Calculated properties

dissociation of adsorbed CH$_3$OH into adsorbed CH$_3$ and OH on Mo(110) with 2.3 ethylcyclopentadienyl (EtCp) per nm² already adsorbed, 1.75 nm² cell by harmonic transition-state theory on r²SCAN+rVV10//rev-vdW-DF2 (remark: the same calculation in rev-vdW-DF2 missed its lab check on clean surfaces' barriers) => log10(k$_f$/s⁻¹) at 200 °C 2.3, log10(k$_f$/s⁻¹) at 300 °C 4.0, log10(k$_f$/s⁻¹) at 400 °C 5.3, log₁₀(k_−1/s⁻¹), reverse step, per site with θ = 1 for each reacting adsorbate, T = 300 °C -15.2, log₁₀ of the reaction probability per gas-surface collision at 300 °C, without blocking by the layer -7.4
α-cristobalite SiO$_2$(101) surface with 4.9 single silanol groups per nm², band of the O-H stretch of OH bonded to Hf and Si (one mode per cell) at the reacting site after the step O-HfCl3* + MeNH2 → O-HfCl2(NHMe)* + HCl (earlier: HfCl4 binds at O-H and loses Cl as HCl), 1.6 nm² cell by DFT-PBEsol (remark: not checked against measurements; another conformer than in r2SCAN+rVV10; the product may have lower forms; rough, from few k-points) => per-cell infrared absorption intensity summed over x and y in the surface plane 180 km/mol
m-zirconia, substitutional Cr impurity at the Zr site (CrZr), charge +1, spin 1/2, about C1 symmetry, nucleus: Cr with 6 O at 1.62 to 2.28 Å, part of the defect and with the most spin by PBEsol on HSE06 geometries => local spin population from Voronoi analysis 1.018 electrons
polar orthorhombic hafnium oxide [Pca2$_1$], pair made of a substitutional Ta impurity at the Hf site and the H interstitial (Ta$_{Hf}$–H$_{i}$), charge -3, C1 symmetry, local vibrational mode: the highest of 3 by RPBE at r²SCAN's lattice => harmonic wavenumber ν̃ 1912 cm⁻¹
gaseous SeCl(NHtBu), name: (tert-butylamido)chloroselenium by r²SCAN-D4//ωB97X-D3(BJ) (remark: not checked against measurements) => IE_v 8.39 eV, adiabatic electron affinity (anion is a weakly bound complex of fragments) 1.88 eV, VDE (anion optimizes to a loose complex of fragments) 3.56 eV
Hf$_{0.5}$Zr$_{0.5}$O$_2$ in space group Pca2₁ (No. 29), (101) film at -2% biaxial strain, one quasi-random Hf16Zr16O64 cell, lowest unconstrained path found for polarization reversal in 32 formula units by DFT (LDA) (remark: not checked against measurements) => polarization switching barrier 39.9 meV per formula unit
dissociation of adsorbed CFO into adsorbed CF and O on O-precovered Ru(0001) (9.8 O atoms per nm²), 1.02 nm² cell by optB88-vdW//rev-vdW-DF2 (remark: not checked against measurements) => Δ$_r$E for separately adsorbed species 0.14 eV
unpassivated 4H-SiC(11$\bar{2}$0), etch step CF3I(g) → CF2 (near the surface, with no covalent bond to it) + F (on 1 Si) + I (on 1 C and 1 Si) (CF3I breaking its C-I bond), 1.07 nm² cell by r²SCAN+rVV10 (remark: not checked against measurements) => E$_{ads}$ before reaction (negative = bound) -1.03 eV, reaction energy ΔE$_r$ from the isolated reactants to the product -1.53 eV
decomposition of SiI$_3$OCH$_3$* to SiI$_2$OCH$_3$* + I* over silicon-terminated NbSi$_2$(10$\bar{1}$2) with preadsorbed oxygen (11.7 atoms/nm²), 1.53 nm² cell by RPBE//rev-vdW-DF2 (remark: the surface itself rearranges; the layer has a lower arrangement that the search missed; the layer rearranges into a higher form than its reference, and a lower one may exist; may include a further rebuilding of the surface; the reactant is unbound in this method, so this means little) => E$_{TS}$ − E$_{IS}$, with the adsorbed reactant as initial state 0.89 eV
zinc-blende AlAs [F-43m], C on As's site next to a vacancy of As, charge +2, atom: Al with 1 C at 1.95 Å and 2 As at 2.46 Å, 1.9 Å from the defect by PBEsol ΔSCF on r²SCAN geometries (remark: such values missed their lab check, which had only other elements; one k-point can split like atoms by about 0.3 eV) => E$_B$(Al 2p) − E$_B$(Al 2p, perfect crystal) 1.01 eV
rutile germanium dioxide, substitutional Se impurity at the O site (SeO) by DFT (r2SCAN) => unpaired-electron count n$_{unp}$ at a net charge of +4 0.0, unpaired-electron count n$_{unp}$ at a net charge of +2 0.0, unpaired-electron count n$_{unp}$ at a net charge of +1 1, unpaired-electron count n$_{unp}$ at a net charge of 0 0.0
the gas-phase ligand exchange Ni(dmap)2 + Si2H6 → NiH(dmap) + CH3N(CH3)CH2CH(CH3)OSiH2SiH3, dmap: 1-dimethylamino-2-propoxide by transition-state theory with Eckart tunneling on PW6B95-D3(BJ)//ωB97X-D3(BJ) (remark: not checked against measurements; needs a change of spin, so may be far slower; a path in another spin may be far faster) => log10 of the high-pressure-limit rate constant (cm³ molecule⁻¹ s⁻¹) for the triplet pathway at 100 °C -17.7, log10 of the high-pressure-limit rate constant (cm³ molecule⁻¹ s⁻¹) for the triplet pathway at 200 °C -15.6, log10 of the high-pressure-limit rate constant (cm³ molecule⁻¹ s⁻¹) for the triplet pathway at 300 °C -15.2, log10 of the high-pressure-limit rate constant (cm³ molecule⁻¹ s⁻¹) for the triplet pathway at 400 °C -15.0
Si-Ge bond breaking by HF$_2$⁻(aq) in SiGe modeled as a Si(GeH$_3$)(SiH$_3$)(OH)-GeH$_3$ cluster, 3 further explicit waters, etchant at 1 mol/L, associative path by ωB97M-V/SMD//B3LYP-D4 (remark: this method missed its lab check; in ωB97M-V/SMD it lies below a neighboring minimum, so is no barrier from that side) => ΔG(separated reactants → H-transfer TS3) at 25 °C 34.6 kJ/mol
the gas-phase protolysis SiH(CH3)3 + CH3C(O)OH → Si(CH3)3(OC(CH3)(O)) + H2 by r²SCAN-D4//ωB97X-D3(BJ) => enthalpy change of the reaction at 298 K -100.4 kJ/mol
bare C54-phase TiSi$_2$(001), surface Ti atom (bonded to 8 Si, and to Br and Ti of the adsorbate; level with the adsorbate-free surface's top heavy atom; one of 2 alike) beside intact adsorbed TiBr4, coverage 0.64 per nm² by r²SCAN ΔSCF on r²SCAN+rVV10 geometries (remark: its lab check passed, but had no case like this; the thin slab distorts; the surface is metastable, as it has a lower form; partly dissociated, with a bond stretched by over 18%) => XPS chemical shift of Ti 2p3/2 from the substrate component 0.60 eV, initial-state part of BE(Ti 2p3/2) − BE(substrate Ti 2p3/2) 0.90 eV, final-state contribution to the Ti 2p3/2 core-level shift relative to the substrate peak -0.30 eV
the gas-phase ligand exchange Ru(MeCp)2 + Al(CH3)3 → Ru(MeCp)(CH3) + Al(MeCp)(CH3)2 by ωB97X-D3(BJ) => interatomic distance R(Ru-C) of the newly created bond in the first product 2.05 angstrom, first-product Mayer bond order for the newly created Ru–C bond 0.94, Hirshfeld charge q(Ru) in the first product 0.36 e, newly formed Al–C bond distance in product 2 2.25 angstrom, MBO of the newly formed Al–C bond in product 2 1.84, Hirshfeld partial charge q(Al) in the second product 0.49 e